- wurtzite OZn, P replacing O (PO), q = -1, defect density 1×10²⁰ cm⁻³, without phonon-carrier scattering, orientational average: PBEsol (partly with r2SCAN force constants) + T-matrix and Boltzmann transport (remark: the same calculation in r2SCAN missed its lab check on dopants that give free carriers; the change in the bonds probably reaches beyond the atoms calculated) lattice thermal conductivity κ_L at 300 K in the mass-only approximation for defect scattering 45.9 W/(m K)
- Σ9 (111)/(-1-15)[1-10] asymmetric tilt grain boundary in L12 Al3Sc: DFT-PBEsol (remark: not checked against measurements) work of separation (W_sep) 2.18 J m-2
- bare (110) face of tungsten, reaction MoO2(acac)2 → C10H13MoO6* + H* (by C-H scission; MoO2(acac)2 = bis(acetylacetonato)dioxomolybdenum) at a full inhibitor layer of aniline (bound by aniline → C6H6N* + ½ H2; 2.0 per nm²), less one molecule per cell,, 1.48 nm² supercell, gas pressure 10 Pa: transition-state theory on rev-vdW-DF2//r2SCAN+rVV10 (remark: not checked against measurements; with estimated vibrations) log10 of the site-normalized net reaction rate in s⁻¹ at 150 °C, with competing channels neglected 4.2, log10 of the site-normalized net reaction rate in s⁻¹ at 250 °C, with competing channels neglected 4.1, log10 of the site-normalized net reaction rate in s⁻¹ at 350 °C, with competing channels neglected 4.1
- polar orthorhombic (Pca21) HfO2 with N on 3.12% of the anion sites and compensating vacancies on 1.56% of the O sites, Hf32O61N2 supercell, +2% biaxial strain in the (001) film plane, monodomain, long axis in direction 1 and fluorite-referenced polarization in direction 3: DFT (LDA) (remark: not checked against measurements) effective thin-film piezoelectric coefficient d33,f (substrate-clamped, along the surface normal) -4.52 pm/V